DFT results

formula & symmetry & theory & DOS at the Fermi level (SOC included) [per eV per atom] & cohesive energy per atom with spin-orbit coupling (SOC) [eV atom⁻¹] \\
\hline
Hf3Co2Cu & P4/mmm & r2SCAN & 0.50 & 5.51 \\